Crystal, Symmetry, System, Theory, Remark, Result
gas-phase protolysis Pt(acac)2 + H2O2 → Pt(acac)(OOH) + Hacac, -, "Hacac: acetylacetone (enol), acac: acetylacetonate", PW6B95-D3(BJ)//ωB97X-D3(BJ), the same calculation in ωB97M-V missed its lab check on transition metals' reaction enthalpies, enthalpy of reaction at 298 K 125.5 kJ mol⁻¹
transfer of the cyclopentadienyl ring from adsorbed CpAl(CH3CH(CH2)CH3)2 to the Al/Ru-terminated RuAl(110) surface to leave adsorbed Al(CH3CH(CH2)CH3)2, -, -, harmonic transition-state theory on optB88-vdW//rev-vdW-DF2, "the same calculation in rev-vdW-DF2 missed its lab check on barriers; an adsorbate's ring lies on the surface, and has nearly left its metal", log10 of the forward rate constant in s⁻¹ at 200 °C 10.3; log10 of the forward rate constant in s⁻¹ at 300 °C 11.0; log10 of the forward rate constant in s⁻¹ at 400 °C 11.5
MgO, Fm-3m, "Bi incorporated on the Mg sublattice (BiMg), q = +3, without phonon-carrier scattering", r2SCAN + T-matrix and Boltzmann transport, this method missed its lab check on dopants that give free carriers; the defect's scattering is probably a little low, κ_lat(300 K) at a defect concentration of 1×10¹⁷ cm⁻³ 53.7 W m⁻¹ K⁻¹; lattice thermal conductivity (LTC) with 1 × 10^18 defects/cm^3 at T = 300 K 53.2 W m⁻¹ K⁻¹; lattice thermal conductivity at 300 K for a defect concentration of 1 × 10¹⁹ cm⁻³ 49.2 W m⁻¹ K⁻¹; lattice thermal conductivity (LTC) with 1 × 10^20 defects/cm^3 at T = 300 K 32.2 W m⁻¹ K⁻¹; 300 K lattice thermal conductivity at a defect density of 1E21 cm-3 10.9 W m⁻¹ K⁻¹
pristine Pt(111), -, "ordered monolayer of the alcohol C18H38O (R-OH → RO* + ½ H2, R = octadecyl)", BEEF-vdW on rev-vdW-DF2 geometries, "not checked against measurements; a small difference, which magnifies errors", energy change per molecule added on taking the packing density from 3.75 to 4.28 per nm² (negative if energy is released) 0.0 eV; energy change per molecule added on taking the packing density from 4.28 to 5.00 per nm² (negative if energy is released) 1.8 eV
amorphous HfO2 with 6.7 F per nm², -, "F atom (bonded to Xe, and to Hf of the surface) of intact adsorbed XeF2, coverage 0.84 per nm²", HSE06 ΔSCF on r2SCAN+rVV10 geometries, "not checked against measurements; one small patch, and a learned potential made the glass; the surface is metastable, as it has a lower form; at best metastable, as a reacted form is lower; less sure, as electrons probably drifted into a level that the hole pulls down", F 1s BE shift (reference: F attached to Xe in XeF2 vapor) 0.43 eV
Al3Os2, I4/mmm, "suspended (001)-oriented film, 1.42 nm in thickness,, [110] transport at 300 K, 10 atomic layers, two Al-terminated surfaces with an as-cut outer Al–Os interlayer distance of 1.26 Å", r2SCAN, not checked against measurements, "conductance per unit width in the ballistic limit 9.21 G₀/nm; specific ballistic conductance G_b/A 0.504 ×10¹⁵ S/m²; Sharvin conductance per unit area relative to the bulk value 0.903; conductivity ratio σ/σ_bulk assuming equal, constant relaxation times 1.08"
wurtzite GaN, P63mc, "Ca on Ga's site next to Si on Ga's site, charge +1, spin 1/2, about C1 symmetry, nucleus: Ga with 4 N at 1.93 to 1.96 Å, 1.96 Å from the atom with the most spin", HSE06, the isotropic part lacks core polarization, smallest-magnitude principal value of the ⁶⁹Ga hyperfine tensor -94.7 MHz; ⁶⁹Ga principal hyperfine coupling constant (second largest in magnitude) -97.8 MHz; ⁶⁹Ga principal hyperfine coupling constant (largest in magnitude) -99.9 MHz
amorphous indium gallium zinc oxide with an atomic ratio of In:Ga:Zn = 2:1:2, -, "O atom (bonded to 3 In and 1 Ga; 3.70 Å from the defect) at an O vacancy holding one H (charge +1; as H on metal; the missing O was bonded to 2 In and 1 Ga; nearest metals In at 2.0 Å, Ga at 2.0 Å, In at 2.1 Å, Ga at 3.2 Å and Zn at 3.6 Å)", HSE06 on r2SCAN geometries, such values missed their lab check; a learned potential made the glass; includes a lasting rearrangement of the glass, C_Q (e²qQ/h) of ¹⁷O 2.02 MHz
monoclinic O2Zr, P2_1/c, "H–Y complex (H_i–Y_Zr), charge -1, spin 1/2, about C1 symmetry, nucleus: Zr with 7 O at 2.05 to 2.29 Å, 5.7 Å from the atom with the most spin", HSE06, "hardly checked against measurements for such a metal; this charge is never the stable one; the orbital term is left out, and may be large; the isotropic part lacks core polarization", anisotropic component (A∥ − A_iso)/2 of the ⁹¹Zr hyperfine tensor 0.39 MHz
SnO2 glass, -, "reaction Sn-O + HBr → Sn-Br + H-O of one molecule with one Sn-O bond, for one 2.04 Å Sn–O bond chosen for its low-energy transition state, attacked Sn coordinated by 6 O, leaving O by 3 Sn, Sn–O–Sn angles 100° and 121° to that bond", r2SCAN+rVV10, this method missed its lab check on reaction energies; a learned potential made the glass; other bonds change too; the search is unsure in glasses with a metal; the molecule splits at another bond first; the attacked bond doesn't fully break, free energy change of the reaction at 25 °C with every gaseous species at 1 bar 1.06 eV; free energy change of the reaction at 400 °C with every gaseous species at 1 bar 1.69 eV; free energy change of the reaction at 900 °C with every gaseous species at 1 bar 2.51 eV
amorphous Ga-Zn oxide (Ga:Zn = 5:1), -, "O atom (bonded to 3 Ga; 2.89 Å from the defect) at an O vacancy (charge +2; the missing O was bonded to 3 Ga; nearest metals Ga at 1.6 Å, Ga at 2.2 Å, Ga at 2.6 Å, Ga at 3.3 Å and Ga at 3.4 Å)", HSE06 on r2SCAN geometries, such values missed their lab check; a learned potential made the glass; includes a lasting rearrangement of the glass, C_Q (e²qQ/h) of ¹⁷O 5.67 MHz
cubic diamond (C), -, "Pd at a substitutional site (PdC), charge +1, spin 1/2, about C3v symmetry, nucleus: C with 3 C at 1.49 Å and 1 Pd at 1.86 Å, with the most spin", HSE06, -, isotropic HFCC for ¹³C 67.7 MHz; axial component b of the carbon-13 hyperfine tensor (A∥ = a + 2b) 55.2 MHz; spin density integrated over the atom's Voronoi cell 0.433 electrons; N_s↑ − N_s↓ in the atom's PAW sphere 0.019 electrons; net p-electron spin within the atom's projector augmented-wave sphere 0.294 electrons
Ag at the Σ5 (310)[001] symmetric tilt grain boundary in fcc Ir, -, one solute atom per 0.94 nm², PBEsol, the same calculation in r2SCAN missed its lab check, "ΔE_seg for the most stable segregation site, bulk Ir substitutional reference (negative = attractive) -0.98 eV"
rutile O2Ti, -, "Ni incorporated on the Ti sublattice (NiTi), charge -1, spin 1/2, about C2h symmetry, nucleus: Ti with 6 O at 1.86 to 2.01 Å, 3.53 Å from the atom with the most spin, mean of 4 alike", DD-PBE0 on HSE06 geometries, -, spin density integrated over the atom's Voronoi cell 0.014 electrons
alpha-Al2O3, -, "Ta at an interstitial site (Ta_i), net magnetization 0 μB (q = +3), 1 μB (q = +2), metastable geometry for q = +2", DD-r2SCAN + one-dimensional multiphonon theory with HSE06 coupling, "one charge is never the lowest (negative U); it has rearranged away from the named sites; from an extrapolated curve; other routes probably dominate; such values missed their lab check badly, and real capture can be far faster", "direct nonradiative multiphonon electron capture cross section at T = 300 K, initial charge state +3 2e-22 cm²"
polar orthorhombic (Pca21) HfO2 with Sc on 12.5% of the cation sites and Mo on 6.25% of the cation sites, -, "stress-free, one quasi-random Hf26Sc4Mo2O64 cell", LDA, not checked against measurements, theoretical bandgap energy (counting any defect levels) 1.69 eV